Computed values

crystal, space group, method, theoretical energy band gap [eV]
Zn5S2SeTe2, R3m, PBE0, 1.99